Crystal, Case, Functional, Remark, Result
amorphous In-Ga-Zn oxide (In:Ga:Zn = 4:2:3), "In atom (bonded to 5 O at 2.06 to 2.52 Å), defect-free, quenched sample 4", r2SCAN, "such values missed their lab check, which had only other elements; a learned potential made the glass", quadrupole coupling constant C_Q of ¹¹⁵In -211 MHz; EFG asymmetry parameter η 0.60
a-InGaZnO₄ (cooling rate 3 K/ps), "In atom (bonded to 6 O; 3.70 Å from the defect) at an O vacancy holding one H (charge +1; as H on metal; the missing O was bonded to 2 Ga and 1 Zn; nearest metals Ga at 1.8 Å, Ga at 2.0 Å, Zn at 2.7 Å, Zn at 2.9 Å and Zn at 3.2 Å)", LAK on r²SCAN geometries, "such values missed their lab check, which had only other elements; a learned potential made the glass", quadrupole coupling constant C_Q of ¹¹⁵In 187 MHz
amorphous In-Ga-Zn oxide (In:Ga:Zn = 10:1:1), "In atom (bonded to 6 O; 3.14 Å from the defect) at interstitial H (charge -1; as a hydroxyl; nearest metals In at 2.4 Å, In at 2.5 Å, In at 2.6 Å, In at 2.9 Å and In at 3.1 Å)", LAK on r²SCAN geometries, "such values missed their lab check, which had only other elements; a learned potential made the glass; it may ionize in a larger cell; metals trap two of the electrons, and in HSE06 such forms are almost never as stable as charge +1", quadrupole coupling constant C_Q of ¹¹⁵In -120 MHz
amorphous indium gallium oxide with an atomic In:Ga ratio of 1:1, "In atom (bonded to 5 O; to 6 O without the defect; 2.68 Å from the defect) at an O vacancy (charge +2; the missing O was bonded to 4 In; nearest metals In at 2.1 Å, In at 2.2 Å, In at 2.5 Å, In at 2.7 Å and Ga at 3.7 Å)", r2SCAN, "such values missed their lab check, which had only other elements; a learned potential made the glass", quadrupole coupling constant C_Q of ¹¹⁵In -163 MHz; EFG asymmetry parameter η 0.23
amorphous In₂O₃, "In atom (bonded to 6 O; 2.66 Å from the defect) (the lower in coupling of 2 such) at an O vacancy holding two H (charge +2; as one H on metal and a hydroxyl; the missing O was bonded to 4 In; nearest metals In at 2.0 Å, In at 2.3 Å, In at 2.4 Å, In at 3.0 Å and In at 3.7 Å)", HSE06 on r²SCAN geometries, "such values missed their lab check, which had only other elements; a learned potential made the glass", quadrupole coupling constant C_Q of ¹¹⁵In -174 MHz
amorphous indium zinc oxide with an atomic In:Zn ratio of 1:1, "In atom (bonded to 6 O at 2.09 to 2.48 Å), defect-free, melt-quenched sample 2", LAK on r²SCAN geometries, "such values missed their lab check, which had only other elements; a learned potential made the glass", quadrupole coupling constant C_Q of ¹¹⁵In 318 MHz
a-InGaZnO (In:Ga:Zn = 5:1:3), "In atom (bonded to 6 O at 2.11 to 2.33 Å), defect-free, melt-quenched sample 4", r²SCAN with semicore states, "such values missed their lab check, which had only other elements; a learned potential made the glass", quadrupole coupling constant C_Q of ¹¹⁵In 222 MHz
a-InGaZnO (In:Ga:Zn = 2:1:1), "In atom (bonded to 5 O at 2.07 to 2.20 Å), defect-free, melt-quenched sample 5", HSE06 on r²SCAN geometries, "such values missed their lab check, which had only other elements; a learned potential made the glass", quadrupole coupling constant C_Q of ¹¹⁵In 179 MHz
a-InGaZnO (In:Ga:Zn = 2:2:1), "In atom (bonded to 6 O; 3.86 Å from the defect) at interstitial H (charge -1; as H on metal; nearest metals In at 1.9 Å, In at 2.0 Å, Zn at 2.5 Å, Ga at 2.7 Å and Zn at 3.1 Å)", LAK on r²SCAN geometries, "such values missed their lab check, which had only other elements; a learned potential made the glass; usually not the lowest form at this charge; includes a lasting rearrangement of the glass", quadrupole coupling constant C_Q of ¹¹⁵In -170 MHz
amorphous indium zinc oxide with an atomic In:Zn ratio of 5:1, "In atom (bonded to 5 O at 2.08 to 2.28 Å) (the higher in coupling of 2 such), defect-free, melt-quenched sample 1", r²SCAN with semicore states, "such values missed their lab check, which had only other elements; a learned potential made the glass", quadrupole coupling constant C_Q of ¹¹⁵In 255 MHz
amorphous indium gallium oxide with an atomic In:Ga ratio of 3:1, "In atom (bonded to 6 O; 3.54 Å from the defect) at interstitial H (charge -1; as a hydroxyl; nearest metals In at 2.6 Å, In at 2.6 Å, In at 2.6 Å, In at 2.8 Å and In at 3.1 Å)", HSE06 on r²SCAN geometries, "such values missed their lab check, which had only other elements; a learned potential made the glass; it may ionize in a larger cell; metals trap two of the electrons, and in HSE06 such forms are almost never as stable as charge +1; includes a lasting rearrangement of the glass; the sign means little, as η is near 1", quadrupole coupling constant C_Q of ¹¹⁵In -215 MHz
a-InGaZnO (In:Ga:Zn = 4:1:1), "In atom (bonded to 5 O; 3.80 Å from the defect) at an O vacancy (charge +2; the missing O was bonded to 3 In and 1 Ga; nearest metals In at 2.2 Å, In at 2.3 Å, In at 2.4 Å, Ga at 2.4 Å and In at 3.1 Å)", LAK on r²SCAN geometries, "such values missed their lab check, which had only other elements; a learned potential made the glass", quadrupole coupling constant C_Q of ¹¹⁵In -87 MHz